{"compound": "ZrNi5B2", "space_group": "Immm", "method": "GGA-PBEsol", "average DOS within approximately ±0.2 eV of the Fermi level [states/eV per atom]": 0.428}